Relaxed structures from a DFT study of a recoiling O atom in HfO2; monoclinic baddeleyite structure, axes a < b < c, β = 99°, bonded to 3 Hf, 192-atom cell at 0 K, 69° from pointing at a bonded neighbour, on a line that passes 1.0 Å from the O atom 2.6 Å ahead

They can include metastable forms, forms that only their symmetry keeps from distorting, and reference structures, such as a clean host or a free molecule. Many lattices were held, and may come from another functional. Learned potentials proposed many of the starting structures, and made any amorphous part.

A supercell after a recoil (64 Hf and 128 O atoms), relaxed in r2SCAN:
192
Lattice="8.4685 0 10.3744 6.806 -5.1587 -10.4056 10.183 10.3175 -0.0208" pbc="T T T"
Hf 10.592 -0.24 -9.304
Hf 15.696 4.941 -9.285
Hf 12.801 2.353 -8.864
Hf 7.583 -2.624 -8.741
O 9.437 -1.851 -8.695
O 14.54 3.425 -8.631
O 11.233 1.229 -7.9
O 6.089 -3.879 -7.841
O 11.695 -1.276 -7.683
O 16.817 3.92 -7.675
O 8.538 -3.632 -7.192
O 13.492 1.794 -6.943
Hf 10.199 -2.412 -6.71
Hf 15.248 2.795 -6.7
Hf 12.375 0.203 -6.272
Hf 17.469 5.363 -6.262
O 14.188 -0.668 -6.057
O 8.922 -0.971 -6.036
O 19.139 4.247 -5.958
O 14.107 4.334 -6.015
O 10.732 -3.871 -5.313
O 10.794 1.333 -5.306
O 15.91 1.36 -5.289
O 15.892 6.491 -5.282
O 6.175 -1.323 -5.056
O 11.227 -1.29 -5.085
O 11.31 3.828 -5.069
O 16.397 3.845 -5.071
O 13.076 0.826 -4.353
O 8.046 0.89 -4.44
O 13.112 6.018 -4.366
O 18.243 6.088 -4.446
Hf 4.606 -0.216 -4.09
Hf 9.735 -0.231 -4.107
Hf 14.846 -0.172 -4.121
Hf 9.727 4.928 -4.098
Hf 14.83 4.944 -4.103
Hf 19.963 4.959 -4.118
Hf 12.074 -2.803 -3.787
Hf 6.848 -2.794 -3.652
Hf 6.846 2.363 -3.694
Hf 11.936 2.353 -3.669
Hf 17.057 2.379 -3.666
Hf 11.93 7.486 -3.666
O 8.525 -1.67 -3.368
O 13.725 -1.69 -3.358
O 13.663 3.427 -3.418
O 8.552 3.455 -3.387
O 18.755 3.461 -3.387
O 3.412 -1.678 -3.31
O 10.416 -3.893 -2.704
O 10.369 1.242 -2.709
O 5.273 1.251 -2.701
O 15.471 1.265 -2.697
O 10.381 6.373 -2.663
O 15.438 6.425 -2.685
O 5.736 -1.277 -2.469
O 10.878 -1.25 -2.485
O 10.863 3.889 -2.458
O 15.963 3.922 -2.482
O 21.082 3.899 -2.486
O 15.994 -1.249 -2.444
O 7.643 1.641 -1.923
O 12.667 1.735 -1.769
O 17.768 1.743 -1.758
O 17.797 6.839 -1.824
O 12.722 -3.373 -1.737
O 12.661 6.896 -1.744
Hf 9.333 -2.364 -1.516
Hf 14.408 -2.318 -1.496
Hf 9.291 2.782 -1.506
Hf 14.388 2.802 -1.514
Hf 19.509 2.802 -1.517
Hf 14.373 7.945 -1.492
Hf 6.455 0.215 -1.154
Hf 11.476 0.226 -1.077
Hf 16.609 0.234 -1.074
Hf 16.616 5.373 -1.078
Hf 21.745 5.415 -1.134
Hf 11.494 5.358 -1.038
O 23.508 4.37 -0.855
O 8.093 -0.935 -0.772
O 18.317 -0.851 -0.833
O 13.209 -0.828 -0.804
O 13.234 4.317 -0.803
O 18.335 4.294 -0.806
O 8.077 4.209 -0.725
O 3.018 -0.795 -0.626
O 4.818 1.253 -0.088
O 9.931 1.342 -0.103
O 20.116 1.306 -0.107
O 15.03 1.35 -0.103
O 9.927 6.461 -0.052
O 15.052 6.489 -0.095
O 20.171 6.488 -0.125
O 15.402 -3.871 0.052
O 10.403 -1.297 0.15
O 15.471 -1.293 0.13
O 5.32 3.779 0.113
O 10.425 3.842 0.144
O 15.542 3.838 0.117
O 20.665 3.828 0.099
O 10.491 8.98 0.137
O 5.393 -1.359 0.159
O 7.264 1.041 0.503
O 17.316 0.801 0.846
O 12.221 0.892 0.819
O 17.383 6.018 0.799
O 12.275 6.053 0.827
O 22.494 6.061 0.789
O 7.129 5.973 0.881
Hf 8.794 -0.162 1.127
Hf 13.897 -0.156 1.078
Hf 13.973 4.939 1.096
Hf 19.092 4.929 1.065
Hf 3.996 -0.328 1.189
Hf 8.841 4.887 1.173
Hf 11.067 -2.772 1.524
Hf 6.001 2.272 1.472
Hf 16.18 2.365 1.518
Hf 11.039 2.388 1.573
Hf 11.085 7.508 1.564
Hf 16.219 7.467 1.556
O 7.683 -1.695 1.846
O 12.789 -1.698 1.815
O 17.91 3.421 1.766
O 12.789 3.457 1.81
O 12.758 8.73 1.85
O 7.605 3.423 1.909
O 4.461 1.24 2.504
O 9.564 1.256 2.519
O 14.604 1.251 2.496
O 9.498 6.415 2.519
O 14.604 6.402 2.504
O 19.703 6.405 2.473
O 15.077 -1.246 2.732
O 9.979 3.903 2.732
O 15.118 3.899 2.708
O 20.202 3.906 2.699
O 15.144 9.033 2.732
O 9.996 -1.254 2.75
O 7.038 1.054 2.864
O 11.839 1.704 3.443
O 16.923 1.71 3.394
O 16.94 6.828 3.412
O 11.82 6.855 3.425
O 21.974 6.887 3.411
Hf 13.477 -2.369 3.724
Hf 13.522 2.798 3.684
Hf 18.638 2.784 3.671
Hf 18.643 7.948 3.701
Hf 13.537 7.961 3.722
Hf 8.11 2.632 3.795
Hf 10.609 0.234 4.141
Hf 15.748 0.236 4.131
Hf 10.609 5.327 4.128
Hf 15.738 5.354 4.132
Hf 20.83 5.359 4.108
Hf 5.69 0.308 4.22
O 12.32 -0.872 4.429
O 12.351 4.296 4.407
O 17.462 4.274 4.386
O 7.249 -0.968 4.531
O 6.307 2.244 4.73
O 9.017 1.25 5.149
O 14.166 1.325 5.091
O 14.168 6.467 5.101
O 19.262 6.46 5.09
O 9.597 -1.369 5.345
O 14.661 3.829 5.298
O 14.657 8.947 5.31
O 9.558 3.79 5.364
O 11.364 0.874 6.043
O 16.459 5.971 6.027
O 11.371 5.993 6.05
Hf 13.088 4.932 6.291
Hf 7.97 -0.3 6.363
O 6.134 0.512 6.36
Hf 10.185 2.366 6.742
Hf 15.303 7.502 6.72
O 11.923 3.404 7.009
O 17.093 8.409 7.013
O 8.627 1.224 7.747
O 13.739 6.395 7.699
O 14.241 3.889 7.904
O 19.32 9.019 7.898
O 10.94 1.679 8.706
O 16.018 6.859 8.679
Hf 12.654 2.773 8.88
Hf 17.737 7.885 8.915
Hf 9.759 0.106 9.217
Hf 14.865 5.332 9.338
